Computed values

At the r2SCAN meta-GGA level, cubic Th3P4-type trititanium tetranitride shows a softest optical mode frequency at q = 0 (negative if unstable) of 101.9 1/cm. At the DFT (PBEsol) level, MgNi2Al (P4/mmm) shows a B0 of 122 GPa. According to optB88-vdW, Hf5Cu (P4/mmm) has a near-Fermi-level density of states (DOS, window half-width ≈ 0.2 eV) of 1.136 states/eV per atom. At the HSE06 hybrid DFT level, TiGa (Amm2) shows a mean atomic volume of 15.6 Å³ per atom. According to DSH, antifluorite dilithium oxide (+4.5% uniaxial strain along [001]) has a calculated bandgap of 8.76 eV. Experimentally, unstrained Li2O (Fm-3m) has a band gap of 8.0 eV (single crystal). According to evGW0@r2SCAN, LaTeCl (Pnma) has a calculated lowest direct band-gap energy E_dir of 2.324 eV. At the DFT-LDA level, intermetallic SrBaAgBi (F-43m) shows a B0 of 38 GPa. At the HSE03 level, intermetallic Nb6RhAu (Pm-3) shows a near-Fermi-level density of states (DOS, window half-width ≈ 0.2 eV) of 0.849 states/eV per atom, a Hill shear modulus of 87.50 GPa, a polycrystalline Young's modulus (Hill) of 230.5 GPa, a stiffness matrix element C11 of 387.0 GPa, a stiffness matrix element C12 of 121.5 GPa and a stiffness matrix element C44 of 65.79 GPa. According to MS0, Y2IrCuC (yttrium iridium copper carbide) (P4/mmm) (on the lattice of Y2IrAuC) has a near-Fermi-level density of states (DOS, window half-width ≈ 0.2 eV) of 0.294 states/eV per atom. At the r2SCAN+rVV10+SOC level, FrCsAgGaCl6 (F-43m) shows a me* of 0.29 m0. According to HSE06 hybrid DFT, NiLi7 (Fm-3m) (on the lattice of NiAg7) has a magnetic moment per atom of 0.07 μB/atom. According to HSE06 hybrid DFT, ordered Hg0.2Zn0.8Te (I-4m2) has a softest optical mode frequency at q = 0 (negative if unstable) of 27.79 1/cm.